Simulation summary

- CdSnAs2(100)/PdSe2(001) junction: r²SCAN+rVV10 separation work 0.33 J/m^2, shortest interatomic distance across the interface 2.74 Å, dipole potential step across the interface -0.18 eV
- Ag2BaS2(0001)/tetragonal GeO2(100) junction: r²SCAN+rVV10 separation work 0.42 J/m^2, shortest interatomic distance across the interface 2.52 Å, dipole potential step across the interface -0.74 eV
- Al(111) on VB(101) (CrB structure): r²SCAN+rVV10 ideal work of separation (W_sep) 3.37 J/m^2, adhesion energy Wad (capped at twice the metal's surface energy) 2.06 J/m^2, Young's contact angle 0 degrees, interfacial separation 1.62 Å
- RbHoO2(10-14)/Lu2WO6(001) junction: r²SCAN+rVV10 separation work 1.69 J/m^2, shortest interatomic distance across the interface 1.92 Å, dipole potential step across the interface -3.20 eV
- FeAl6(100)/YF3(010) junction: r²SCAN+rVV10 (remark: this method failed a lab check: work of separation) separation work 0.48 J/m^2
- Cu(001) on top of polar orthorhombic hafnia-type HfO2(100): r²SCAN+rVV10 (remark: this method failed a lab check: a work of adhesion's change between two substrates) ideal work of separation (W_sep) 1.13 J/m^2, adhesion energy Wad (capped at twice the metal's surface energy) 1.13 J/m^2, Young's contact angle 116 degrees
- Fm-3m Pt(100) on Fm-3m Cu(100): r²SCAN+rVV10 separation work 4.10 J/m^2, shortest interatomic distance across the interface 2.43 Å, V_CPD 1.21 eV
- Ni3Sn4(001)/NiO(100) junction: r²SCAN+rVV10 (remark: this method failed a lab check: work of separation) separation work 1.39 J/m^2